When the (001) facet of pyrite-type platinum dibismuthide in Pa-3 (d<sub>slab</sub> = 6.7 Å) is calculated with RPBE, the work function is 3.9 eV.
When the (110) facet of strontiofluorite (strontium fluoride) (d<sub>slab</sub> = 10.2 Å) is calculated with PBE, the electron affinity is 0.9 eV.
When gallium at the germanium position (GaGe) (next to 2 Ge and 2 Si) in Ge<sub>2</sub>Si<sub>4</sub>C in Cm (8.33% Ga doping) is calculated with LDA, the lattice constant a is 12.16 Å, the lattice constant b is 3.594 Å, the lattice constant c is 10.99 Å, the mean distance from the doped site to its 4 nearest neighbours is 2.342 Å and the change in volume per atom is -0.112 %.
When a (10-10) thin film of dititanium oxide (thickness ≈ 10 Å, Ag substituted for the outermost Ti) is calculated with PW91, the density of states within about 0.2 eV of the Fermi level is 0.745 states/eV per atom.
We ran MACE-MPA-0 (machine-learned potential) on the (11-20) facet of GaAlPSb in R3m (d<sub>slab</sub> = 8.2 Å) and found that its surface energy is 0.5 J/m2.
When aluminum at the magnesium position (AlMg) in ordered Mg<sub>0.5</sub>Zn<sub>0.5</sub>O in P4/mmm (1 in every 8 substituted) is calculated with PET-OMat-S (machine-learned potential), the substitution energy is 1.2 eV.
We ran PBEsol on nitrogen at the oxygen position (NO) in alpha-quartz germanium dioxide (5.56% N doping) and found that its lattice constant a is 4.963 Å, its lattice constant c is 5.710 Å, its mean distance from the doped site to its 2 nearest neighbours is 1.853 Å and its change in volume per atom is 0.076 %.
When HfTiS<sub>2</sub>Se<sub>2</sub> in Cm is calculated with r2SCAN+rVV10, the calculated band gap is 0.3 eV.
We ran vdW-DF-cx on a neutral selenium vacancy (VSe) in chalcopyrite copper aluminum diselenide (32-atom simulation cell, with respect to the elemental phases) and found that its formation energy is 3.3 eV.
We ran PBE on the (0001) face of CuMgO3 in R-3, #148 (4.6 Å film) and found that its largest spin moment on one atom is 0.420 μB.
We ran MACE-MPA-0 (machine-learned potential) on a neutral interstitial copper atom (Cu<sub>i</sub>) in hafnium(IV) nitride in I-43d (28-atom host supercell, N-rich regime) and found that its formation energy is 1.5 eV.
We ran r2SCAN on the (110) facet of SnHfO<sub>4</sub> in I4<sub>1</sub>md (d<sub>slab</sub> = 7.3 Å) and found that its surface energy is 1.5 J/m2.